mBEEF gives Ga incorporated on the In sublattice (site 7 of 7) in As3In7NP3 (space group Imm2) (sublattice concentration 1/14) (remark: doubtful: it includes the strain energy of another functional's geometry) a substitution energy of -0.19 eV.
DFT (r2SCAN) gives the neutral Hg vacancy (site 2 of 2) in Cl6Hg3Se2Zr (space group P21/c) (supercell of 24 atoms) a net spin moment of the cell of 2 μB and a largest spin moment on one atom of 0.520 μB.
hybrid DFT (HSE06) gives Ni3PdSc4 (space group R-3m) (remark: doubtful: it includes the strain energy of another functional's geometry) a formation energy of -0.63 eV/atom.
DFT (r2SCAN) gives B incorporated on the C sublattice (site 2 of 6) in C6Ta3TiV2 (space group P3m1) (sublattice concentration 1/24) (remark: doubtful: the cells may differ in a second way, such as a distortion that only some of them made, so their differences needn't come from the stated change) a substitution energy of 0.59 eV.
r2SCAN+SOC gives Ca9Ag18Cd2Ga16 (space group C2/m) (far pair) a density of states within about 0.4 eV of the Fermi level of 0.459 states/eV per atom.
rev-vdW-DF2 gives BiAs2SbSe2Te4 (space group Pm) (remark: doubtful: the cells may differ in a second way, such as a distortion that only some of them made, so their differences needn't come from the stated change) an energy of mixing from Bi3SbSe2Te4 and As3SbSe2Te4 in the R3m structure of 18.60 meV/atom.
SG4 gives In3Mg5Sr2 (space group P-4m2) a density of states within about 0.4 eV of the Fermi level of 0.479 states/eV per atom.
DFT (PBEsol) gives the neutral Ge vacancy (next to 3 Ca and 6 Mg) in CaGeMg (space group P31m) (supercell of 27 atoms) (remark: doubtful) a net spin moment of the cell of 0.209 μB and a largest spin moment on one atom of 0.009 μB.
HSE12s gives the Mo3V(010) surface (space group Immm) (8.7 Å thin film) (remark: doubtful: it includes the strain energy of another functional's geometry) a surface energy of 3.28 J/m2.
DFT (PBEsol) predicts that the neutral Sn vacancy in Al4SnY (space group F-43m) (supercell of 48 atoms) has a density of states within about 0.4 eV of the Fermi level of 0.618 states/eV per atom.
SOGGA predicts that Sn incorporated on the Ga sublattice in GaNbO4 (gallium niobate) (space group C2/m) (sublattice concentration 1/6) has a net spin moment of the cell of 1 μB and a largest spin moment on one atom of 0.306 μB.
DFT (r2SCAN) gives a film, in (10-10) orientation, of Al6La2Pd (~10 Å thick, indexed on the ordered crystal's axes, outermost Al replaced by Zn) a work function of 2.92 eV.